DFT results

tetragonal Os$_{3}$Al$_{4}$Si (P4/mmm) by r2SCAN meta-GGA → formation energy -0.51 eV/atom
triclinic LiB$_{2}$O$_{3}$ (P$\bar{1}$) by r2SCAN meta-GGA → formation energy -2.29 eV/atom
monoclinic Ti$_{2}$ON$_{2}$ (C2/c) by HSE06 hybrid DFT → formation energy -1.96 eV/atom
monoclinic Rb$_{2}$Ti$_{2}$O$_{5}$ (rubidium dititanate) (C2/m) by GGA-PBE → formation energy -2.67 eV/atom
orthorhombic LiYZrO$_{4}$ (Pmc2$_{1}$) by r2SCAN meta-GGA → formation energy -3.40 eV/atom
tetragonal Mg$_{3}$Ru$_{5}$PdSn$_{3}$ (I$\bar{4}$m2) by r2SCAN meta-GGA → formation energy -0.24 eV/atom
tetragonal Li$_{2}$Mn$_{4}$Se$_{5}$ (I$\bar{4}$) by r²SCAN+rVV10 → formation energy -1.02 eV/atom
orthorhombic CsNO$_{2}$ (cesium nitrite) (Amm2) by r²SCAN+rVV10 → formation energy -1.04 eV/atom [lab value: CsNO2 (Pm-3m): formation enthalpy = -85 kcal/mol (298 K)]